We ran LC-ωPBE-D3(BJ)/SMD//B3LYP-D4 on H3PO4 attack on cluster-modeled low-k organosilicate (Si(CH3)(OH)2-OSiH3) in water with Si-O bond rupture (microsolvated by 3 extra waters, 1 mol/L etchant, associative route) (remark: this method missed its lab check) and found that its Gibbs energy barrier at 25 °C (largest rise from the reactants or any minimum reached first) is 83.1 kJ/mol and its log10 of the Eyring rate per bond in s⁻¹ (25 °C, 1 mol/L of etchant) is -1.8.

We ran LC-ωPBE-D3(BJ)/SMD//B3LYP-D4 on the hydrolytic splitting of the silicon–oxygen bond of Si(OH)3-OH with water as solvent (associative pathway in pure water, 3 extra explicit H2O) (remark: this method missed its lab check) and found that its Gibbs energy barrier at 25 °C (largest rise from the reactants or any minimum reached first) is 92.5 kJ/mol and its log10 of the Eyring rate per bond in s⁻¹ (25 °C, in pure water) is -3.4.

When the Si(NHSiH3)(OH)2-NHSiH3 + H2O reaction in aqueous solution (Si–N cleavage, silicon nitride cluster model) (3 additional explicit water molecules, pure water, associative pathway, not the lowest one found) is calculated with ωB97M-V/SMD//B3LYP-D4 (remark: this method missed its lab check; ωB97M-V's Si-N barriers are far below those from measured etch rates), the Gibbs energy barrier at 25 °C (largest rise from the reactants or any minimum reached first) is 95.6 kJ/mol.

We ran LC-ωPBE-D3(BJ)/SMD//B3LYP-D4 on the aqueous cleavage of the Si-N bond of SiF3-NH2 (a cluster model of silicon nitride) by HF with H3O⁺ (3 further explicit waters, etchant at 1 mol/L, its parts already together, an alternative to the lowest path found, associative path) (remark: this method missed its lab check; ωB97M-V's Si-N barriers are far below those from measured etch rates) and found that its Gibbs energy barrier at 25 °C (largest rise from the reactants or any minimum reached first) is 85.7 kJ/mol.

When the aqueous cleavage of the Si-N bond of Si(NH2)3-NHCH3 (a cluster model of SiCN) by water (3 further explicit waters, in pure water, associative path) is calculated with r²SCAN-D4/SMD//B3LYP-D4 (remark: this method missed its lab check; ωB97M-V's Si-N barriers are far below those from measured etch rates), the Gibbs energy barrier at 25 °C (largest rise from the reactants or any minimum reached first) is 53.3 kJ/mol and the log10 of the Eyring rate per bond in s⁻¹ (25 °C, in pure water) is 3.5.

When the scission by HF(aq) with H3PO4(aq) of the Si–N bond in the SiF3-N(SiH3)2 cluster model of SiN_x (associative route in 1 M pre-associated etchant with 3 extra explicit solvent waters) is calculated with r²SCAN-D4/SMD//B3LYP-D4 (remark: this method missed its lab check; ωB97M-V's Si-N barriers are far below those from measured etch rates), the Gibbs energy barrier at 25 °C (largest rise from the reactants or any minimum reached first, even off the path) is 46.8 kJ/mol and the log10 of the Eyring rate per bond in s⁻¹ (25 °C, 1 mol/L of preassociated etchant) is 4.6.

We ran PBE0-D3(BJ)/SMD//B3LYP-D4 on the aqueous oxidation of the Si-Si bond of SiH-Si under the dimer of a nine-atom cage cut from Si(100) and capped with H (a cluster model of silicon) by H2O2 (3 more waters included explicitly, 1 mol dm⁻³ etchant, oxidation proceeds stepwise) (remark: this method missed its lab check) and found that its Gibbs energy barrier at 25 °C (largest rise from the reactants or any minimum reached first) is 113.8 kJ/mol and its log10 of the Eyring rate per bond in s⁻¹ (25 °C, 1 mol/L of etchant) is -7.1.

When aq. H2O2 oxidation of GeF3-SiH3 (Ge-Si bond, SiGe cluster model) (pathway other than the lowest located, oxidation via two or more elementary steps, 3 additional waters treated explicitly, 1 molar etchant) is calculated with LC-ωPBE-D3(BJ)/SMD//B3LYP-D4 (remark: this method missed its lab check; rough, as a constrained structure stands in for a saddle; ωB97M-V's barriers for Ge and SiGe are far above those from measured etch rates), the Gibbs energy barrier at 25 °C (largest rise from the reactants or any minimum reached first) is 91.1 kJ/mol.